Within DFT (LDA), the wurtzite polymorph of ZnO with S substituting for 4.17 of every 100 anions (variable-cell relaxation to zero stress, Zn₄₈O₄₆S₂ supercell, single-domain state) (remark: the same calculation in r2SCAN+rVV10 missed its lab check) is found to have a d33 of 11.4 pm/V, a d31 of -5.8 pm/V, a d15 of -13.7 pm/V and a d33,f of a substrate-clamped film along the c axis of 5.51 pm/V. Within ωB97M(2) with measured sublimation enthalpies and rev-vdW-DF2's formation energy of the solid, the reaction Ni(iPr-amd)2(g) + 2/3 Si3H8(g) → NiSi2(s) + 2 CH3CH(CH3)NC(CH3)NC(CH3)CH3(g) + 11/3 H2(g) (iPr-amd: N,N'-diisopropylacetamidinate) (remark: the same calculation in ωB97M-V missed its lab check) is found to have a reaction enthalpy at 298 K of -0.75 eV. Within PBEsol on rescaled r2SCAN geometries, decohesion between adjacent (100) planes in NiSi (Pnma, orthorhombic) (MnP-type structure, axes b < a < c, cut between atomic planes 0.87 Å apart, with Ni outermost on one side and Si on the other) (remark: not checked against measurements; may be of another magnetic state) is found to have a relaxed work of separation W_sep in the 1×1 surface cell (both surfaces combined) of 4.92 J m⁻². the dissociation of adsorbed SiH₂OH into adsorbed SiH₂ and OH on the Si-terminated (112) surface of tetragonal WSi₂ was studied in optB88-vdW//rev-vdW-DF2 (remark: the same calculation in rev-vdW-DF2 missed its lab check), where its forward activation barrier from the adsorbed reactant equals 0.08 eV. the gas-phase dissociative ionization e⁻ + α-terpinene → C9H13⁺ (SMILES C[CH]C1=CC=C(C)CC1) + CH3 + 2 e⁻ (parent molecule: 1-isopropyl-4-methyl-1,3-cyclohexadiene) was studied in ωB97M-V//ωB97X-D3(BJ), where its thermodynamic energy threshold E_thr at 0 K equals 9.10 eV. The reaction Mo(C6H6)2 → C12H11Mo* + H* (by C-H scission) on clean Pt(111) (cell footprint 1.07 nm²) was studied in RPBE//r2SCAN+rVV10 (remark: r2SCAN+rVV10 missed its lab check on barriers; crowded by its periodic images; its electronic state is in doubt; the adsorbed molecule has a nearly broken bond), where its activation barrier relative to the adsorbed state equals 1.23 eV. Within LAK on r2SCAN geometries, a Ga atom (bonded to 4 O; 3.43 Å from the defect) at an O vacancy holding one H (charge +1; as H on metal; the missing O was bonded to 3 Ga; nearest metals Ga at 1.9 Å, Ga at 2.1 Å, Ga at 2.3 Å, In at 3.0 Å and Ga at 3.4 Å) in amorphous InGaO_x (In/Ga = 1/5) (remark: such values missed their lab check; a learned potential made the glass) is found to have a gallium-71 quadrupolar coupling C_Q of 12.5 MHz. Within DFT (r2SCAN), an O atom (bonded to 2 In, 1 Ga and 1 Zn; 2.54 Å from the defect) at an O vacancy (charge 0; the missing O was bonded to 3 In and 1 Ga; nearest metals In at 1.4 Å, Ga at 2.1 Å, In at 2.3 Å, In at 2.6 Å and Zn at 3.3 Å) in amorphous In-Ga-Zn oxide (In:Ga:Zn = 3:2:1) (remark: such values missed their lab check; a learned potential made the glass; it may ionize in a larger cell) is found to have a C_Q (e²qQ/h) of ¹⁷O of 4.56 MHz and an electric-field-gradient (EFG) asymmetry η of 0.38.